Relaxed structures from a DFT study of these cases:
- an N vacancy with added 2 F near the interface of HfO2 on GaN(0001)
- an N vacancy near the interface of HfO2 on GaN(0001)

They can include metastable forms and reference structures, such as a clean host or a free molecule. Learned potentials proposed many of the starting structures, and made any amorphous part.

A periodic cell (F2Ga75H4Hf36N74O73, charge +2, net moment 1 μB), relaxed in r2SCAN:
264
Lattice="11.4785 0 0 -0.4415 11.47 0 0.3635 -0.1144 23.3649" pbc="T T T"
N 6.718 0.413 0.065
N 8.947 2.59 0.065
N 5.781 3.354 0.058
N 2.563 3.964 0.1
N 10.973 4.713 0.133
N 4.905 6.352 0.086
N 1.817 7.006 0.096
N 10.247 7.861 0.09
N 0.981 10.243 0.112
N 0.556 1.564 0.17
N 6.981 8.614 0.171
N 8.008 5.624 0.256
N 9.312 10.909 0.309
N 3.659 0.971 0.369
N 4.1 9.353 0.356
Ga 4.37 4.535 0.698
Ga 0.552 8.413 0.692
Ga 8.818 9.061 0.701
Ga 8.487 0.843 0.771
Ga 10.728 2.899 0.803
Ga 7.548 3.772 0.768
Ga 1.253 5.25 0.772
Ga 9.834 6.094 0.814
Ga 3.523 7.51 0.845
Ga 5.895 10.1 0.781
Ga 2.709 10.648 0.84
Ga 5.385 1.616 0.86
Ga 2.228 2.2 0.881
Ga 6.627 6.83 0.944
Ga -0.364 11.371 0.981
N 8.456 0.746 2.735
N 7.569 3.8 2.739
N 4.438 4.555 2.697
N 1.351 5.306 2.744
N 0.505 8.379 2.698
N 8.866 9.12 2.7
N 5.8 9.957 2.735
N 5.367 1.529 2.791
N 2.255 2.244 2.818
N 10.67 2.986 2.774
N 9.771 6.086 2.766
N 6.66 6.839 2.836
N 3.572 7.604 2.779
N 2.707 10.664 2.789
N -0.392 11.4 2.876
Ga 6.698 0.262 3.403
Ga 3.599 0.985 3.415
Ga 8.894 2.52 3.397
Ga 5.792 3.322 3.384
Ga 2.689 4.044 3.381
Ga 11.077 4.784 3.391
Ga 8.019 5.568 3.419
Ga 4.884 6.309 3.404
Ga 1.784 7.088 3.382
Ga 10.209 7.878 3.364
Ga 7.119 8.648 3.389
Ga 4.042 9.403 3.386
Ga 0.952 10.125 3.429
Ga 9.293 10.897 3.401
Ga 0.494 1.733 3.457
N 6.694 0.22 5.345
N 5.798 3.295 5.339
N 2.703 4.042 5.344
N 4.912 6.329 5.349
N 10.203 7.868 5.34
N 7.12 8.635 5.345
N 4.043 9.397 5.336
N 3.594 0.975 5.362
N 0.493 1.741 5.399
N 8.89 2.509 5.36
N 11.083 4.797 5.359
N 8.012 5.575 5.37
N 1.811 7.096 5.363
N 0.942 10.145 5.377
N 9.318 10.908 5.354
Ga 3.605 7.616 5.946
Ga 8.455 0.72 5.996
Ga 5.369 1.497 5.96
Ga 2.269 2.254 5.984
Ga 10.649 3.02 6.018
Ga 7.567 3.787 5.986
Ga 4.466 4.551 5.982
Ga 1.369 5.292 5.968
Ga 9.777 6.085 6.002
Ga 6.679 6.852 5.988
Ga 0.471 8.375 5.984
Ga 8.881 9.136 6.009
Ga 5.805 9.909 5.983
Ga 2.711 10.659 5.987
Ga 11.082 11.421 5.996
N 8.464 0.702 7.95
N 5.379 1.479 7.901
N 2.276 2.26 7.934
N 7.575 3.782 7.94
N 4.472 4.553 7.931
N 3.613 7.616 7.919
N 5.798 9.9 7.931
N 2.701 10.651 7.94
N 10.665 3.023 7.989
N 1.378 5.304 7.961
N 9.784 6.082 7.973
N 6.679 6.856 7.953
N 0.477 8.364 7.97
N 8.89 9.138 7.97
N 11.093 11.424 7.953
Ga 1.841 7.103 8.337
Ga 3.615 0.978 8.525
Ga 5.795 3.26 8.532
Ga 6.69 0.205 8.569
Ga 0.525 1.727 8.581
Ga 8.883 2.484 8.562
Ga 2.722 4.034 8.572
Ga 11.093 4.813 8.634
Ga 8.006 5.574 8.573
Ga 4.917 6.325 8.574
Ga 10.183 7.861 8.643
Ga 7.118 8.648 8.61
Ga 4.044 9.405 8.571
Ga 0.931 10.157 8.582
Ga 9.346 10.912 8.637
F 2.058 7.148 10.347
N 3.644 0.962 10.448
N 6.697 0.195 10.514
N 8.868 2.454 10.533
N 5.79 3.247 10.46
N 2.751 4.023 10.522
N 7.992 5.564 10.524
N 4.899 6.317 10.546
N 4.027 9.412 10.529
N 0.918 10.155 10.53
N 0.562 1.738 10.553
N 11.089 4.779 10.63
N 10.126 7.867 10.601
N 7.082 8.668 10.564
N 9.371 10.922 10.61
Ga 7.535 3.763 11.038
Ga 5.392 1.478 11.147
Ga 2.375 2.202 11.123
Ga 10.636 2.962 11.056
Ga 6.703 6.871 11.133
Ga 2.696 10.687 11.113
Ga 8.429 0.662 11.17
Ga 4.52 4.508 11.185
Ga 3.784 7.683 11.233
Ga 11.562 0.001 11.29
Ga 9.71 6.078 11.33
Ga 0.2 8.611 11.347
Ga 8.802 9.163 11.335
Ga 5.772 9.957 11.261
Ga 1.373 4.984 11.4
F 0.521 6.659 12.096
O 10.627 2.832 12.925
O 7.545 3.672 12.897
H 8.841 9.226 12.887
O 2.526 11.019 12.884
O 5.394 1.294 12.95
O 2.51 2.316 12.996
O 4.884 4.271 12.998
O 2.229 5.204 13.048
O 6.403 6.926 12.961
O 3.382 7.844 13.029
O 8.326 0.633 13.089
O 9.195 6.2 13.095
O 0.639 8.791 13.115
O 5.625 9.936 13.109
O 0.338 0.134 13.15
Hf 8.841 2.49 13.912
Hf 1.542 7.057 13.909
Hf 0.738 1.98 14.007
Hf 3.943 0.851 14.148
Hf 6.58 5.147 14.079
Hf 5.158 8.085 14.201
Hf 1.257 10.26 14.421
Hf 3.543 4.433 14.503
Hf 6.91 11.121 14.63
O 11.472 5.98 14.704
O 4.802 6.114 14.66
Hf 9.473 6.209 15.037
O 6.834 9.031 14.951
O 8.867 4.148 15.055
O 1.9 0.844 15.189
O 1.557 3.438 15.229
O 3.134 10.484 15.183
O 10.467 1.912 15.393
O 5.602 0.415 15.533
O 7.766 1.72 15.509
O 4.027 2.526 15.481
O 2.465 5.994 15.466
O 1.463 8.31 15.525
O 7.475 6.383 15.595
O 5.988 4.139 15.733
O 11.326 10.198 15.843
O 8.564 10.745 15.856
O 4.308 8.424 16.131
O 9.726 7.961 16.233
Hf 0.751 4.97 16.345
Hf 7.852 8.845 16.631
Hf 10.705 0.213 16.689
Hf 6.012 2.245 16.686
O 10.025 5.252 16.835
Hf 9.377 3.174 16.913
Hf 4.245 10.451 16.864
Hf 2.531 2.224 17.047
Hf 3.004 7.204 17.049
O 6.282 10.176 17.125
Hf 0.015 8.623 17.206
O 4.663 5.9 17.329
O 2.484 4.372 17.364
Hf 6.691 5.492 17.41
O 0.842 1.231 17.555
O 7.525 3.473 17.551
O 0.734 6.604 17.57
O 3.543 0.523 17.713
O 11.43 3.655 17.656
O 6.924 7.521 17.903
O 2.05 8.924 17.927
O 9.803 1.476 18.052
O 4.454 2.844 18.106
O 10.663 10.243 18.219
O 6.09 0.893 18.315
O 8.244 9.58 18.649
Hf 3.868 4.738 18.8
O 8.464 5.796 18.768
O 4.455 9.838 18.844
Hf 10.454 5.616 18.858
O 10.374 7.665 19.125
Hf 11.541 2.278 19.198
O 5.9 4.857 19.243
O 3.166 6.79 19.159
Hf 6.412 10.565 19.152
O 2.174 2.705 19.318
Hf 4.311 1.144 19.618
O 10.066 3.725 19.634
Hf 8.026 7.6 19.645
Hf 2.884 9.005 19.761
Hf 9.665 10.497 19.962
O 11.391 0.601 20.348
O 2.363 10.805 20.344
O 8.365 0.172 20.414
O 6.484 8.888 20.394
O 5.721 0.052 20.735
O 5.554 2.502 20.674
O 1.381 5.147 20.663
O 1.354 7.927 20.82
O 3.924 4.72 20.957
O 9.053 8.772 21.026
Hf 6.174 4.378 21.147
O 10.09 5.905 21.059
O 6.966 6.432 21.138
O 11.196 9.885 21.242
O 0.225 2.892 21.286
O 7.943 3.402 21.256
Hf 2.654 6.469 21.345
Hf 10.852 7.85 21.301
O 4.004 8.08 21.302
O 2.967 1.518 21.368
Hf 2.169 3.373 21.41
Hf 7.099 1.333 21.48
Hf 1.431 -0.005 21.628
Hf 9.998 3.931 21.662
Hf 5.91 7.916 21.982
H 8.275 5.746 22.628
H 3.964 0.949 22.714
H 9.787 10.802 22.663

A periodic cell (F2Ga75H4Hf36N74O73, charge +1), relaxed in r2SCAN:
264
Lattice="11.4785 0 0 -0.4415 11.47 0 0.3635 -0.1144 23.3649" pbc="T T T"
N 6.714 0.417 0.083
N 0.574 1.608 0.128
N 8.909 2.594 0.057
N 5.759 3.393 0.068
N 2.555 3.998 0.145
N 4.875 6.392 0.134
N 10.264 7.867 0.082
N 0.994 10.258 0.115
N 10.952 4.726 0.154
N 1.843 7.041 0.2
N 7.008 8.628 0.21
N 4.164 9.344 0.203
N 3.649 0.991 0.308
N 7.997 5.631 0.259
N 9.322 10.933 0.303
Ga 4.359 4.577 0.732
Ga 0.548 8.441 0.715
Ga 8.828 9.075 0.696
Ga 2.797 10.602 0.744
Ga 8.471 0.843 0.796
Ga 5.377 1.632 0.846
Ga 10.699 2.908 0.783
Ga 7.527 3.787 0.782
Ga 1.232 5.271 0.82
Ga 9.816 6.114 0.816
Ga 5.84 10.078 0.841
Ga 2.235 2.208 0.888
Ga 3.559 7.623 0.926
Ga 6.632 6.853 0.959
Ga -0.346 11.404 0.951
N 4.429 4.571 2.719
N 0.488 8.395 2.715
N 8.857 9.138 2.703
N 2.72 10.672 2.735
N 8.443 0.755 2.756
N 5.353 1.537 2.785
N 2.245 2.24 2.816
N 10.646 2.987 2.762
N 7.55 3.809 2.755
N 1.326 5.311 2.78
N 9.739 6.097 2.765
N 3.56 7.621 2.845
N 5.808 9.97 2.795
N 6.645 6.852 2.858
N 11.075 11.424 2.85
Ga 6.684 0.27 3.427
Ga 3.59 0.975 3.408
Ga 8.875 2.527 3.411
Ga 5.773 3.325 3.397
Ga 2.681 4.041 3.376
Ga 11.035 4.787 3.382
Ga 7.993 5.579 3.441
Ga 4.872 6.323 3.433
Ga 1.769 7.102 3.396
Ga 10.184 7.889 3.356
Ga 7.114 8.664 3.415
Ga 4.038 9.426 3.402
Ga 0.962 10.16 3.386
Ga 9.289 10.906 3.403
Ga 0.475 1.746 3.454
N 2.693 4.024 5.324
N 11.021 4.793 5.34
N 10.147 7.87 5.317
N 0.924 10.184 5.333
N 6.664 0.229 5.374
N 3.573 0.975 5.365
N 0.462 1.756 5.4
N 8.855 2.512 5.378
N 5.769 3.297 5.354
N 7.97 5.578 5.397
N 4.882 6.333 5.377
N 1.769 7.097 5.38
N 7.091 8.637 5.38
N 4.013 9.402 5.358
N 9.293 10.911 5.364
Ga 1.325 5.248 5.901
Ga 0.409 8.421 5.909
Ga 8.428 0.72 6.015
Ga 5.34 1.505 5.985
Ga 2.243 2.251 5.988
Ga 10.612 3.025 6.032
Ga 7.53 3.788 6.013
Ga 4.437 4.554 5.996
Ga 9.741 6.097 6.009
Ga 6.639 6.858 6.027
Ga 3.572 7.622 5.954
Ga 8.853 9.138 6.034
Ga 5.77 9.914 6.008
Ga 2.683 10.661 5.997
Ga 11.057 11.431 5.997
N 1.323 5.216 7.841
N 0.383 8.427 7.841
N 5.341 1.49 7.931
N 2.237 2.249 7.943
N 4.43 4.558 7.945
N 8.422 0.695 7.971
N 10.612 3.022 8.007
N 7.52 3.778 7.974
N 9.73 6.095 7.983
N 6.603 6.856 7.998
N 3.524 7.6 7.951
N 8.85 9.13 8.001
N 5.738 9.893 7.961
N 2.666 10.641 7.952
N 11.051 11.43 7.958
Ga 1.707 7.078 8.112
Ga 3.573 0.969 8.528
Ga 6.645 0.198 8.589
Ga 0.478 1.726 8.592
Ga 8.836 2.479 8.588
Ga 5.732 3.276 8.583
Ga 2.682 4.034 8.564
Ga 11.04 4.827 8.627
Ga 7.951 5.578 8.587
Ga 4.827 6.322 8.637
Ga 7.076 8.653 8.634
Ga 3.985 9.375 8.617
Ga 0.887 10.144 8.566
Ga 10.169 7.861 8.682
Ga 9.309 10.906 8.656
F 0.823 6.801 9.729
N 3.584 0.969 10.445
N 6.648 0.19 10.536
N 5.694 3.279 10.53
N 2.681 4.08 10.541
N 7.891 5.561 10.539
N 0.886 10.091 10.525
N 0.502 1.714 10.565
N 8.819 2.453 10.559
N 4.773 6.33 10.62
N 7.053 8.678 10.581
N 3.968 9.367 10.589
N 9.329 10.909 10.631
N 10.974 4.801 10.675
N 10.103 7.848 10.696
Ga 5.332 1.477 11.143
Ga 2.308 2.239 11.097
Ga 10.602 2.967 11.084
Ga 7.468 3.746 11.053
Ga 1.302 5.254 11.127
Ga 6.597 6.893 11.105
Ga 2.645 10.69 11.094
Ga 8.39 0.651 11.194
Ga 0.349 8.431 11.312
Ga 5.736 9.944 11.297
Ga 11.096 11.4 11.295
Ga 4.437 4.524 11.362
Ga 9.576 6.074 11.356
Ga 3.628 7.666 11.393
Ga 8.793 9.15 11.38
O 1.801 7.054 11.685
O 5.375 1.311 12.94
O 2.486 2.123 12.94
O 10.6 2.768 12.945
O 7.492 3.631 12.914
O 6.434 6.962 12.942
H 8.766 9.248 12.932
O 2.57 10.883 12.896
F 1.691 4.994 12.992
O 8.327 0.626 13.124
O 0.347 0.011 13.161
O 4.732 4.462 13.223
O 8.996 6.094 13.162
O 0.516 8.644 13.173
O 5.722 9.966 13.161
O 3.526 7.864 13.263
Hf 1.633 7.023 13.84
Hf 0.755 1.904 13.939
Hf 8.831 2.479 13.931
Hf 3.958 0.791 14.12
Hf 6.848 5.274 14.05
Hf 5.261 8.133 14.278
Hf 1.28 10.163 14.41
O 0.039 5.969 14.63
Hf 7.004 11.061 14.682
O 5.201 6.243 14.889
O 8.841 4.164 15.042
O 6.973 9.001 14.991
Hf 9.576 6.25 15.078
O 1.94 0.779 15.188
O 1.476 3.256 15.226
Hf 4.1 4.529 15.205
O 3.171 10.444 15.204
O 2.577 5.931 15.336
O 10.447 1.86 15.402
O 5.685 0.33 15.544
O 1.535 8.252 15.491
O 7.818 1.71 15.589
O 4.165 2.403 15.553
O 6.088 4.095 15.715
O 7.626 6.41 15.736
O -0.064 10.184 15.89
O 8.623 10.694 15.946
Hf 0.801 4.851 16.221
O 4.357 8.393 16.216
O 9.795 7.954 16.279
Hf 10.726 0.181 16.699
Hf 6.08 2.135 16.74
Hf 7.861 8.712 16.735
O 10.082 5.228 16.774
Hf 2.544 2.055 16.938
Hf 9.387 3.136 16.906
Hf 4.294 10.39 16.878
Hf 2.966 7.158 17.008
O 2.604 4.181 17.11
O 4.571 5.613 17.162
Hf 0.078 8.593 17.239
O 6.341 10.099 17.169
O 0.842 6.513 17.427
Hf 6.684 5.452 17.457
O 0.886 1.209 17.639
O 7.542 3.466 17.599
O 11.431 3.646 17.619
O 3.558 0.412 17.752
O 2.085 8.884 17.918
O 6.802 7.464 18.02
O 9.831 1.478 18.057
O 4.399 2.704 18.186
O 10.679 10.213 18.225
O 6.171 0.839 18.325
O 8.51 5.858 18.682
O 8.284 9.461 18.701
Hf 3.731 4.593 18.83
Hf 10.492 5.619 18.776
O 4.5 9.847 18.888
O 3.116 6.634 19.009
O 10.719 7.632 19.096
Hf 11.545 2.324 19.216
O 5.797 4.844 19.244
Hf 6.48 10.493 19.192
O 2.002 3.21 19.392
O 10.06 3.773 19.599
Hf 4.39 0.999 19.653
Hf 2.932 8.903 19.748
Hf 7.944 7.503 19.808
Hf 9.725 10.448 19.969
O 11.475 0.572 20.314
O 8.435 0.138 20.425
O 2.503 10.708 20.441
O 6.526 8.894 20.503
O 5.577 2.432 20.71
O 5.818 0 20.764
O 1.49 7.942 20.911
O 3.856 4.673 20.989
O 1.242 5.274 21.032
O 9.954 5.957 20.99
O 9.147 8.678 20.98
O 2.881 1.562 21.15
O 4.089 7.865 21.075
O 7.921 3.423 21.239
Hf 6.102 4.349 21.165
O 6.888 6.395 21.202
O 11.25 9.834 21.219
O 11.575 2.877 21.297
Hf 10.957 7.776 21.277
Hf 7.168 1.314 21.501
Hf 2.033 3.402 21.498
Hf 2.707 6.439 21.546
Hf 1.489 -0.061 21.599
Hf 9.934 3.988 21.641
Hf 5.8 8.006 22.101
H 8.219 5.757 22.637
H 3.99 0.989 22.657
H 9.767 10.851 22.655

A periodic cell (F2Ga75H4Hf36N74O73, net moment 1 μB), relaxed in r2SCAN:
264
Lattice="11.4785 0 0 -0.4415 11.47 0 0.3635 -0.1144 23.3649" pbc="T T T"
N 6.714 0.434 0.065
N 0.574 1.619 0.131
N 8.917 2.611 0.051
N 5.753 3.41 0.057
N 2.55 4.01 0.135
N 10.955 4.738 0.148
N 4.873 6.401 0.123
N 10.263 7.878 0.076
N 0.99 10.27 0.104
N 8.004 5.642 0.248
N 1.839 7.05 0.194
N 7.008 8.641 0.196
N 4.161 9.358 0.194
N 3.647 1.004 0.307
N 9.324 10.944 0.297
Ga 4.352 4.588 0.731
Ga 0.547 8.453 0.714
Ga 8.828 9.087 0.697
Ga 2.792 10.615 0.744
Ga 8.474 0.857 0.781
Ga 5.375 1.646 0.838
Ga 10.704 2.923 0.792
Ga 7.524 3.798 0.773
Ga 1.232 5.281 0.824
Ga 9.822 6.126 0.821
Ga 5.84 10.093 0.829
Ga 2.235 2.223 0.892
Ga 6.635 6.863 0.946
Ga 3.555 7.634 0.922
Ga -0.343 11.414 0.957
N 8.45 0.768 2.74
N 7.549 3.82 2.741
N 4.421 4.58 2.716
N 0.494 8.405 2.71
N 8.868 9.147 2.699
N 2.715 10.685 2.733
N 5.354 1.549 2.774
N 2.248 2.261 2.821
N 10.654 3.003 2.769
N 1.33 5.326 2.778
N 9.751 6.109 2.77
N 6.651 6.863 2.841
N 3.563 7.633 2.838
N 5.813 9.985 2.778
N -0.394 11.432 2.853
Ga 6.689 0.285 3.414
Ga 3.59 0.989 3.41
Ga 8.877 2.541 3.402
Ga 5.771 3.337 3.39
Ga 2.674 4.062 3.4
Ga 11.051 4.801 3.404
Ga 7.998 5.588 3.428
Ga 4.878 6.332 3.421
Ga 1.772 7.114 3.404
Ga 10.197 7.902 3.369
Ga 7.119 8.676 3.401
Ga 4.043 9.444 3.39
Ga 0.964 10.16 3.404
Ga 9.295 10.919 3.399
Ga 0.482 1.755 3.461
N 5.766 3.308 5.345
N 10.174 7.882 5.334
N 4.025 9.425 5.339
N 6.672 0.247 5.357
N 3.572 0.99 5.367
N 0.473 1.756 5.403
N 8.859 2.525 5.365
N 2.676 4.055 5.358
N 11.049 4.808 5.369
N 7.979 5.584 5.377
N 4.897 6.336 5.359
N 1.784 7.11 5.382
N 7.106 8.649 5.361
N 0.925 10.168 5.358
N 9.304 10.923 5.356
Ga 3.594 7.638 5.931
Ga 8.436 0.73 6.002
Ga 5.344 1.516 5.979
Ga 2.246 2.27 6.005
Ga 10.619 3.027 6.025
Ga 7.53 3.798 6.001
Ga 4.437 4.565 5.998
Ga 1.336 5.301 5.982
Ga 9.742 6.104 6.002
Ga 6.654 6.868 6.004
Ga 0.437 8.402 5.973
Ga 8.865 9.151 6.023
Ga 5.785 9.93 5.985
Ga 2.686 10.671 5.998
Ga 11.068 11.432 6.008
N 5.345 1.499 7.925
N 4.42 4.564 7.947
N 3.598 7.63 7.884
N 0.421 8.38 7.944
N 5.771 9.916 7.934
N 8.434 0.699 7.955
N 2.242 2.279 7.964
N 10.614 3.014 7.99
N 7.511 3.786 7.961
N 1.32 5.311 7.986
N 9.72 6.098 7.963
N 6.634 6.868 7.971
N 8.869 9.145 7.988
N 2.664 10.648 7.951
N 11.069 11.427 7.97
Ga 1.808 7.129 8.265
Ga 3.579 0.976 8.528
Ga 6.659 0.216 8.579
Ga 0.487 1.732 8.601
Ga 8.825 2.483 8.566
Ga 5.726 3.283 8.585
Ga 2.679 4.062 8.623
Ga 11.004 4.816 8.617
Ga 7.953 5.579 8.579
Ga 4.864 6.331 8.588
Ga 7.092 8.666 8.61
Ga 4.021 9.404 8.577
Ga 0.895 10.143 8.615
Ga 10.154 7.855 8.67
Ga 9.321 10.918 8.657
F 2.085 7.468 10.148
N 3.603 0.949 10.443
N 6.663 0.205 10.523
N 8.77 2.436 10.527
N 5.678 3.28 10.534
N 7.897 5.559 10.532
N 4.035 9.425 10.546
N 0.514 1.723 10.579
N 2.672 4.075 10.603
N 10.879 4.749 10.587
N 4.826 6.311 10.566
N 7.074 8.687 10.56
N 0.881 10.082 10.569
N 9.342 10.917 10.637
N 10.109 7.82 10.652
Ga 7.454 3.753 11.046
Ga 2.344 2.211 11.102
Ga 10.54 2.919 11.053
Ga 6.625 6.898 11.08
Ga 2.657 10.67 11.101
Ga 8.391 0.649 11.198
Ga 5.343 1.474 11.152
Ga 3.725 7.694 11.223
Ga 1.146 4.987 11.277
Ga 8.811 9.148 11.349
Ga 5.764 9.966 11.265
Ga 11.11 11.411 11.313
Ga 4.434 4.539 11.367
Ga 9.588 6.06 11.352
Ga 0.308 8.393 11.359
O 0.972 6.634 12.031
O 2.597 2.053 12.942
O 10.449 2.618 12.893
O 7.449 3.662 12.915
F 1.052 4.072 12.922
O 6.385 6.988 12.914
H 8.796 9.21 12.906
O 2.615 10.86 12.904
O 5.42 1.303 12.955
O 8.277 0.604 13.13
O 3.406 7.737 13.065
O 5.669 9.958 13.133
O 0.373 0.12 13.17
O 4.667 4.485 13.237
O 8.969 6.117 13.162
O 0.529 8.796 13.179
Hf 0.783 2.074 13.849
Hf 8.752 2.473 13.94
Hf 1.539 7.136 13.899
Hf 6.832 5.322 14.042
Hf 3.953 0.82 14.104
Hf 5.155 8.156 14.207
Hf 1.224 10.302 14.41
O 0.033 5.942 14.638
Hf 6.945 11.055 14.675
O 5.182 6.288 14.873
O 8.82 4.185 15.039
O 6.864 8.98 14.982
Hf 9.563 6.254 15.075
O 1.91 0.866 15.155
Hf 4.094 4.563 15.224
O 3.104 10.494 15.229
O 1.479 3.259 15.303
O 2.548 5.958 15.291
O 10.404 1.927 15.414
O 1.444 8.316 15.543
O 5.647 0.332 15.556
O 7.768 1.699 15.597
O 4.163 2.436 15.568
O 6.082 4.135 15.709
O 7.617 6.438 15.736
O -0.122 10.239 15.891
O 8.574 10.687 15.917
Hf 0.784 4.876 16.245
O 4.273 8.412 16.154
O 9.774 7.973 16.261
Hf 10.671 0.234 16.668
Hf 6.053 2.149 16.741
Hf 7.815 8.71 16.701
O 10.065 5.252 16.784
Hf 2.511 2.088 16.935
Hf 9.375 3.173 16.903
Hf 4.247 10.403 16.875
Hf 2.922 7.171 17.018
O 2.599 4.238 17.123
O 4.564 5.65 17.157
Hf 0.04 8.64 17.233
O 6.3 10.093 17.158
O 0.833 6.539 17.431
Hf 6.672 5.463 17.455
O 0.848 1.233 17.621
O 7.52 3.48 17.594
O 11.415 3.688 17.652
O 3.531 0.437 17.758
O 2.06 8.901 17.933
O 6.779 7.474 18.013
O 9.802 1.508 18.057
O 4.395 2.732 18.186
O 10.642 10.254 18.215
O 6.148 0.846 18.319
O 8.493 5.867 18.689
O 8.256 9.468 18.683
Hf 3.731 4.615 18.834
Hf 10.475 5.629 18.797
O 4.477 9.843 18.879
O 3.108 6.656 19.009
O 10.689 7.65 19.091
Hf 11.524 2.331 19.218
O 5.788 4.867 19.243
Hf 6.453 10.499 19.175
O 2.004 3.183 19.379
Hf 4.369 1.029 19.648
O 10.04 3.779 19.617
Hf 7.926 7.527 19.791
Hf 2.913 8.916 19.756
Hf 9.701 10.463 19.959
O 11.449 0.586 20.319
O 8.411 0.148 20.407
O 2.482 10.721 20.44
O 6.503 8.907 20.494
O 5.566 2.453 20.701
O 5.792 0.016 20.75
O 1.47 7.944 20.912
O 3.85 4.684 20.985
O 1.248 5.27 20.995
O 9.961 5.965 20.992
O 9.125 8.695 20.974
O 4.074 7.873 21.079
O 2.876 1.568 21.161
O 7.91 3.432 21.241
Hf 6.101 4.368 21.172
O 6.883 6.411 21.194
O 11.234 9.849 21.208
O 11.574 2.888 21.298
Hf 10.938 7.796 21.277
Hf 7.15 1.325 21.485
Hf 2.031 3.409 21.493
Hf 2.695 6.446 21.544
Hf 1.472 -0.048 21.602
Hf 9.93 3.992 21.657
Hf 5.79 8.018 22.1
H 8.233 5.776 22.627
H 9.777 10.855 22.649
H 3.979 1.001 22.656
